Simulation summary

| formula | symmetry | case | measured | method | remark | result |
|---|---|---|---|---|---|---|
| SnGaMn | - | (001)-oriented film, ~12 Å thick, outermost Sn replaced by In | - | r2SCAN | - | total magnetic moment per atom 1.07 μ_B/atom |
| PdTi4Hf2Sb | Pm, monoclinic | - | - | LAK | - | N(E) within ~0.4 eV of EF 0.978 states/eV per atom |
| ZnTe | P6_422, hexagonal | Ti dopant on a Zn site, sublattice concentration 1/12 | undoped ZnTe (cubic, F-43m): band gap = 2.26 eV (300 K) | PBEsol | doubtful: the moment doesn't fit the electron count, so bands are partly filled on this k-mesh | calculated widest gap in the density of states around EF 0.297 eV; calculated electronic gap between occupied and empty levels 0.000 eV |
| Nb2TaGe2 | P4/mbm, tetragonal | (100) surface plane, 10.2 Å thin film | - | PET-MAD-S 1.6 (machine-learned potential) | - | surface energy σ 2.31 J m⁻² |
| AuCs2H5 | I4mm, tetragonal | - | - | r2SCAN | - | cell volume per atom 23.1 Å^3/atom |
| GaCo4Y2Ge3 | P-4m2, tetragonal | In dopant on a Ga site, sublattice concentration 1/4 | - | r2SCAN+rVV10 | - | substitution energy 1.05 eV |
| BaCaIrZn6 | P3m1 | - | - | PBEsol | doubtful: the cell and its end members may not have kept one structure | ΔH_mix relative to Ca2IrZn6 (P-3m1) and Ba2IrZn6 (P-3m1) 34.65 meV atom⁻¹ |
| Ru2MnMo2Ta | I4/mmm, tetragonal | - | - | HSE06 | - | calculated bandgap energy 0.00 eV |
| AlB2PAs2 | Imm2, orthorhombic | (100) surface plane, 7.0 Å thin film | - | SCAN | - | calculated smallest direct gap 0.808 eV |
| Al2PtBa | R3m, rhombohedral | (11-20) surface plane, 6.5 Å thin film | - | HSE06 | doubtful: it includes the strain energy of another functional's geometry | surface energy σ 0.88 J m⁻² |
| Pb5CdS6 | C2/m | (010) surface, 12.3 Å film | - | EV93 | - | calculated smallest direct gap 1.696 eV |
| Al5PSb4 | Imm2 | - | - | HISS+SOC | - | calculated widest gap in the density of states around EF 1.468 eV; calculated electronic gap between occupied and empty levels 1.468 eV |
| Ga7CuBa2 | Cmm2, orthorhombic | Cd dopant on a Ga site (site 2 of 5), sublattice concentration 1/21 | - | AM05 | doubtful | N(E) within ~0.4 eV of EF 0.362 states/eV per atom |
| SrSeO3 | P2_1/m, monoclinic | (100) surface plane, 12.6 Å thin film | - | HSE12 | - | ionization energy 6.27 eV |
| D022 VPt3 | I4/mmm | - | VPt3 (phase not stated): ordered moment = 1 μB (for V, 1.7 K, atomically ordered) | vdW-DF-cx | - | N(E) within ~0.2 eV of EF 0.906 states/eV per atom; mean magnitude of the group velocity on the Fermi surface 3.127 10⁵ m/s; spin polarization P close to the Fermi level 27.00 %; maximum spin magnetic moment on a single atom 0.500 μ_B |
| W4Ta | I4/m, tetragonal | (100) surface plane, 10.7 Å thin film | - | r2SCAN | - | surface energy σ 3.86 J m⁻² |
| KYO2 | P63/mmc | neutral K vacancy, 32-atom cell | - | HSE06 | - | calculated widest gap in the density of states around EF 5.339 eV; calculated electronic gap between occupied and empty levels 0.000 eV; total spin moment per cell 1 μ_B; maximum spin magnetic moment on a single atom 0.086 μ_B |
| Ga3AgAs2Se2 | P-4m2, tetragonal | - | - | r2SCAN | - | a-axis lattice constant 3.995 angstrom; lattice constant c 11.95 angstrom |
| NiTaHf2 | P4/mmm, tetragonal | (110) surface plane, 13.2 Å thin film | - | HSE06 | - | calculated bandgap energy 0.00 eV |
| MgCdSSe | Pmn21 | (100) surface, 8.3 Å film | - | r2SCAN+rVV10 | - | calculated smallest direct gap 2.774 eV |
| YZrCo2 | P4/mmm | (110) surface, 6.8 Å film | - | LDA | - | N(E) within ~0.2 eV of EF 0.945 states/eV per atom |
| Ga3PtSr | Cmcm, orthorhombic | (100) surface plane, 6.3 Å thin film | - | HSEsol | doubtful: it includes the strain energy of another functional's geometry | surface energy σ 1.24 J m⁻² |
| InTl4Br5 | I4/m, tetragonal | (110) surface plane, 22.0 Å thin film | - | r2SCAN+SOC | - | electron affinity 3.09 eV |
| Ga4La9 | I4/m, tetragonal | - | - | SevenNet-l3i5 (machine-learned potential) | - | formation energy -0.39 eV per atom |